crystal  symmetry  case  theory  remark  surface energy per unit area [J m-2]  measured
ordered Mg0.5Cd0.5Se  R3m  (11-20) facet, 6.4 Å film  DFT-PBEsol  -  0.4  -
potassium aluminum tetrafluoride (KAlF4)  I-4m2  (100) facet, 14.6 Å film  r2SCAN+rVV10  -  0.3  -
hcp Ru  P63/mmc  (0001) surface, 10.6 Å film  PET-MAD-S 1.6 (machine-learned potential)  -  2.7  -
In3Al3SbP2As3  P31m  (10-10) surface, 12.4 Å film  PET-OMat-S (machine-learned potential)  -  0.5  -
TiTa2Ge2Si4  C222  (001) facet, 20.1 Å film  DFT-PBE  -  2.4  -
Cd5HgS6 (cadmium mercury sulfide)  Cm  (010) facet, 18.9 Å film  DFT-PBE  -  0.3  -
orthorhombic indium monosulfide  -  (010) facet, 5.3 Å film  PW91  doubtful: it includes the strain energy of another functional's geometry  0.4  -
orthorhombic ZnGeN2  Pna21  (100) surface, 13.5 Å film  DFT-PBE  doubtful: it includes the strain energy of another functional's geometry  1.6  -
Al2CuSiN4  P-6m2  (11-20) facet, 6.3 Å film  DFT-PBE  doubtful: it includes the strain energy of another functional's geometry  1.5  -
Ta4N5  I4/m  (001) surface, 4.3 Å film  DFT-PBE  doubtful: it includes the strain energy of another functional's geometry  1.4  -
nickeline (nickel arsenide)  P63/mmc  (11-20) facet, 7.3 Å film  DFT (LDA)  doubtful: it includes the strain energy of another functional's geometry  1.3  -
lithium gallium telluride (LiGaTe2)  R3m  (11-20) facet, 15.4 Å film  DFT-PBE  -  0.1  -
AgAsO2  C2  (001) facet, 6.3 Å film  DFT-PBE  doubtful: it includes the strain energy of another functional's geometry  0.3  -
ordered Sc0.5In0.5N  P4/mmm  (110) facet, 4.5 Å film  DFT-PBE  doubtful: it includes the strain energy of another functional's geometry  0.8  -
B-type scandia  -  (100) facet, 4.3 Å film  rigid-ion Morse (force field)  -  1.6  -
Al4P2AsSb  Cm  (010) surface, 10.1 Å film  DFT-PBE  -  0.6  -
RuGeS  Pmn21  (100) facet, 7.4 Å film  DFT-r2SCAN  doubtful: it includes the strain energy of another functional's geometry  1.4  -
In3PAsSb  Imm2  (100) surface, 8.9 Å film  DFT-PBE  -  0.4  -
rutile-type ruthenium(IV) oxide  -  (001) facet, 4.6 Å film  DFT-PBEsol  -  2.3  -
AlBN2  P3m1  (11-20) facet, 8.6 Å film  PET-OMAD-S (machine-learned potential)  -  1.0  -
CdPbSSe  P3m1  (11-20) facet, 4.1 Å film  DFT-r2SCAN  -  0.3  -
In3AlGaN2As3  Cm  (010) surface, 7.8 Å film  PBE+D3  doubtful: it includes the strain energy of another functional's geometry  0.6  -
rock-salt titanium monocarbide  Fm-3m  (001) facet, 8.6 Å film  DFT-PBE  -  1.7  TiC (Fm-3m): mean surface energy = 1.19 J/m² (polycrystal)
Mn3Si  Fm-3m  (110) surface, 6.0 Å film  PET-OMat-S (machine-learned potential)  -  2.3  -